Simulation summary

The (201) surface of OsSeS [P213] was studied in r²SCAN, where its surface energy γ equals 1.59 J m⁻².